Crystal; Space group; Method; Remark; Formation energy per atom [eV/atom]
Sr2Au; I4/mmm; r²SCAN+SOC; -; -0.5
Fe2Al3; P-3m1; hybrid DFT (HSE06); not the ground state; -0.1